First-principles data

crystal; case; method; remark; result
amorphous InGaZnO_x (In/Ga/Zn molar ratio 2/2/1); "O atom (bonded to 2 In, 1 Ga and 1 Zn; 3.46 Å from the defect) at interstitial H (charge +1; as a hydroxyl; nearest metals Ga at 2.4 Å, In at 2.5 Å, Ga at 2.5 Å, Zn at 2.6 Å and Ga at 2.9 Å)"; r²SCAN; "not checked against measurements; a learned potential made the glass; without the cell's charged background, about 0.2 eV higher per unit of positive charge; with the core hole its sign may differ"; "initial-state chemical shift of the O 1s binding energy from its mean in the defect-free film 0.19 eV; initial-state O 1s core-level shift (CLS) from the same atom's binding energy in the pristine structure 0.22 eV"
wurtzite AlN with B on 4.17% of the cation sites and Gd on 4.17% of the cation sites; stress-free, one quasi-random Al44B2Gd2N48 cell; r²SCAN; "the same calculation in HSE06 missed its lab check; 4f levels left out"; calculated energy gap (counting any defect levels) 4.5 eV
gas-phase ion-pair formation e⁻ + ZnEt(vinyl) → ZnEt⁺ + C2H3⁻ + e⁻; -; r2SCAN-D4//ωB97X-D3(BJ); not checked against measurements; 0 K thermochemical threshold energy 9.79 eV
amorphous-phase Ga₂O₃; "O atom (bonded to 4 Ga; 3.17 Å from the defect) at an O vacancy (charge 0; the missing O was bonded to 3 Ga; nearest metals Ga at 1.5 Å, Ga at 1.7 Å, Ga at 2.0 Å, Ga at 2.8 Å and Ga at 3.1 Å)"; HSE06 on r2SCAN geometries; "such values missed their lab check; a learned potential made the glass; the sign means little, as η is near 1"; C_Q(¹⁷O) 2.00 MHz
first transition structure for hydrolytic Si–N bond scission aided by H₃PO₄ in Si(OH)₃-N(SiH₃)₂ (a molecular model of silicon nitride) in aqueous medium; "3 further explicit waters, etchant at 1 mol/L, associative path; at this point: Si-O forms"; ωB97M-V/SMD//B3LYP-D4; -; "Wiberg bond order (WBO) of the silicon–nitrogen bond to the leaving group 0.52; IAO-derived charge of the silicon center 1.88 e; IAO charge on the leaving N -1.10 e; Wiberg bond index of the forming Si–O bond 0.08"
hydroxylated monoclinic HfO2(-111), with 2.3 terminal OH and 2.3 bridging OH per nm²; "surface O atom (bonded to 2 Hf, and to Hf of the adsorbate; 0.7 Å below the adsorbate-free surface's top heavy atom) beside the adsorbed product of the step (O)2Hf(NEtMe)2* + H2O → (O)2Hf(NEtMe)(OH)* + HNEtMe (earlier: Hf(NEtMe)4 binds at O-H and loses NEtMe as HNEtMe, then the grafted group loses NEtMe as HNEtMe to another O-H), coverage 0.76 per nm²"; r2SCAN on r2SCAN+rVV10 geometries; the product may have lower forms; "ground-state QTAIM charge of O -1.31 e; Bader charge of O with the core hole (hole charge included) -0.79 e"
MoO₂(CH₃)Cl* on Mo(321); -; rev-vdW-DF2; -; "largest C-H bond length inside the adsorbate 1.16 angstrom; internal Mo-Cl bond length of the adsorbate 2.55 angstrom; largest Mo-O bond length inside the adsorbate 2.19 angstrom"
pristine Co(0001); ordered monolayer of the thiol C11H24S (R-SH → RS* + ½ H2, R = undecyl), 5.44 molecules/nm², 2 per cell; rev-vdW-DF2; "this kind of calculation missed its lab check; such tilts were far too large"; mean chain tilt from the substrate normal 23.5 degrees
amorphous In-Ga-Zn oxide (In:Ga:Zn = 1:1:4); "O atom (bonded to 1 In, 1 Ga and 1 Zn; 3.54 Å from the defect) at an O vacancy holding one H (charge -1; as H on metal; the missing O was bonded to 1 Ga and 2 Zn; nearest metals Ga at 1.9 Å, Zn at 2.0 Å, Zn at 2.5 Å, Zn at 3.5 Å and Zn at 3.6 Å)"; LAK on r2SCAN geometries; "such values missed their lab check; a learned potential made the glass; metals trap two of the electrons, and in HSE06 such forms are almost never as stable as charge +1; includes a lasting rearrangement of the glass"; C_Q(¹⁷O) 4.88 MHz
Si-terminated (112) slab of tetragonal WSi₂ with Ga substituted at one Si site 2.5 Å below the surface; -; rev-vdW-DF2; this method missed its lab check on pure metals; "substitutional impurity formation energy (μ_Ga set by gaseous GaH₃ minus 3/2 H₂, μ_Si by bulk solid Si) -0.78 eV; energy change on moving the impurity to this site from an equivalent site 4.4 Å below the surface 0.07 eV"
pair of neutral Cl and Sn atoms in vacuum; zero of energy at infinitely separated atoms, lowest electronic state obtained; scalar-relativistic PBE0; not checked against measurements; "interaction potential at an internuclear distance of 0.6 Å 911.9 eV; interaction potential at an internuclear distance of 0.7 Å 542.0 eV; interaction potential at an internuclear distance of 0.8 Å 328.1 eV; interaction potential at an internuclear distance of 0.9 Å 207.1 eV; interaction potential at an internuclear distance of 1 Å 135.8 eV; interaction potential at an internuclear distance of 1.1 Å 90.96 eV"
gas-phase MoH₅ fragmenting into MoH₄ and atomic hydrogen; -; ωB97M-V//ωB97X-D3(BJ); not checked against measurements; bond dissociation energy at 0 K 2.07 eV